DFT results

Calculations on MgHgZn2Se4 (space group I-42m) with r²SCAN yield an ε_∞ (isotropic average) of 6.522 and a long-wavelength refractive index n_∞ averaged over polarisation directions of 2.554.
With LDA, we obtain for rock-salt CaO (space group Fm-3m) an ε_∞ (isotropic average) of 3.880, a long-wavelength refractive index n_∞ averaged over polarisation directions of 1.970 and a n_e − n_o of 0.000. Experimentally, it has an electronic permittivity of 3.4 (from n squared) and a refractive index of 1.84 (lime, cubic, at 589 nm).
Calculations on orthorhombic barium indium oxide with r²SCAN+D3(BJ)-ATM yield an ε_∞ (isotropic average) of 4.160 and a long-wavelength refractive index n_∞ averaged over polarisation directions of 2.040.
Calculations on Ba2SrPbTeS3 (space group Pm, no. 6) with r²SCAN yield an ε_∞ (isotropic average) of 5.835 and a long-wavelength refractive index n_∞ averaged over polarisation directions of 2.416.
With r²SCAN+D4, we obtain for θ-aluminium oxide (space group C2/m, no. 12) (+2% biaxial strain parallel to (001)) an ε_∞ (isotropic average) of 2.985 and a long-wavelength refractive index n_∞ averaged over polarisation directions of 1.728. In experiments on unstrained Al2O3 (phase not stated), the electronic permittivity is 3.1 (from n squared). In experiments on unstrained Al2O3 (sapphire, R-3c), the refractive index is 1.762 (mean index).
Calculations on BaTiP2S8 (space group P-3, no. 147) with r²SCAN+D3(BJ)-ATM (remark: doubtful) yield an ε_∞ (isotropic average) of 8.864 and a long-wavelength refractive index n_∞ averaged over polarisation directions of 2.977.
Calculations on KNaPbHgCl6 (space group R3, no. 146) with LDA yield an ε_∞ (isotropic average) of 3.935 and a long-wavelength refractive index n_∞ averaged over polarisation directions of 1.984.
With AK13, we obtain for Hf3TiO8 (space group C2/m) (-1.6% biaxial strain in the (001) plane) an ε_∞ (isotropic average) of 4.783 and a long-wavelength refractive index n_∞ averaged over polarisation directions of 2.187.